## Sc2InAl2N5 (space group R-3m, No. 166)
PET-OMat-S+D3(BJ) (machine-learned potential) results
volume: 10.3 Å³ per atom

## diamond cubic Sn
PET-OMat-S (machine-learned potential) results
shear modulus (Hill average): 17.57 GPa
Young's modulus (Hill average): 44.93 GPa
elastic constant C11: 48.68 GPa
elastic constant C12: 26.44 GPa
elastic constant C44: 23.87 GPa
Poisson's ratio (Hill average): 0.279
lab value: C11 69 GPa (semiconducting form), C12 29.3 GPa (semiconducting form), C44 36 GPa (gray tin (α), single crystal); Sn (I41/amd): Poisson's ratio 0.33 (293 K, annealed); Sn (tetragonal (white tin), I41/amd): Young's modulus 53 GPa; Sn (tetragonal, I41/amd): shear modulus 18.4 GPa

## Bi2O2Se (space group I4/mmm, No. 139)
PBE+D3(BJ) results
remark: without LO-TO splitting
top optical phonon: 438 cm⁻¹

## wurtzite AlN, (11-20)-plane biaxial strain: -3%
GGA-PBE results
lowest optical phonon at the zone centre (negative if imaginary): 236.5 cm⁻¹
mean electronic relative permittivity: 4.486
long-wavelength refractive index (mean over directions): 2.118
lab value: unstrained AlN (P63mc): electronic permittivity 4.6, refractive index 2.11 (at 1550 nm, 300 K)

## Ca3In2As4 (space group Pnnm, No. 58), (010)-plane biaxial strain: +3%
GGA-PBEsol results
longest distance from As to its first shell of neighbours: 3.534 Å
strain normal to the (010) plane: -1.862 %

## CdGePAs (space group R3m, No. 160)
PET-OMAD-S (machine-learned potential) results
remark: without LO-TO splitting
top optical phonon: 294 cm⁻¹

## MgAl2HfO6 (space group R32)
LDA results
volume: 9.1 Å³ per atom

## NiCl2 (space group C2/m, No. 12)
HSEsol results
remark: not the ground state
net moment: 0.00 μB per atom

## K6ZnTe4 (space group P6_3mc, No. 186)
GLLB-SC results
calculated band gap: 3.78 eV

## YAlPAs (space group R3m, No. 160)
GGA-PBE results
energy of formation: -0.67 eV per atom

## Al2Se3 (space group R3)
PBE0@PBE results
calculated band gap: 2.69 eV
lab value: Al2Se3 (wurtzite, P63mc): band gap 3.1 eV (298 K)

## SnSi2O6 (space group C2, No. 5), external pressure of 8 GPa
PBE0@PBE results
calculated band gap: 5.86 eV

## NaCrS2O8 (space group C2/m, No. 12)
PBE+U results
energy of formation: -2.09 eV per atom

## SnBiSbTe4, 2D form
LAK results
mean electron mass: 0.13 electron masses

## Sr3Hf2ZrO9 (space group P4/mmm), +3% biaxial strain in the (001) plane, other dimensions held
GGA-PBEsol results
energy relative to the unstrained cell: 30.12 meV/atom
mean in-plane stress, positive in tension: 11.02 GPa

## Zr3SnS8, sheet
HSE results
calculated band gap: 0.89 eV

## Sr2Fe2O5 (space group P4/mmm), spins ferromagnetic
GGA-PBE results
net moment: 0.79 μB per atom

## Ca2TiGeO6 (space group P4/mmm, No. 123)
GGA-PBE results
volume: 11.4 Å³ per atom

## Ge2Si (space group C2/m, No. 12)
GGA-PBE results
lattice constant a: 13.27 Å
lattice constant b: 4.007 Å
lattice constant c: 5.658 Å
density: 4.231 g/cm³
mean distance to the nearest neighbour: 2.412 Å
β of the conventional cell: 115.2 °

## Pb4SnS3Se2 (space group I4mm, No. 107)
BLYP results
calculated band gap: 0.22 eV

## W2S3Se (space group P-6m2, No. 187), ordered, space group P-6m2, 15% unlike pairs
LDA results
calculated band gap: 0.81 eV

## BaHgF4 (space group R-3m)
GGA-PBEsol results
remark: doubtful
hole mass (harmonic mean over directions): 2.430 m_e

## CdTiN2 (space group R-3m, No. 166), (0001)-plane biaxial strain: -0.8%
GGA-PBEsol results
energy relative to the unstrained cell: 1.990 meV/atom
mean in-plane stress, positive in tension: -3.499 GPa

## Ni3Sb (space group Pm-3m)
GGA-PBEsol results
lattice constant a: 3.681 Å
density: 9.916 g/cm³
mean distance to the nearest neighbour: 2.603 Å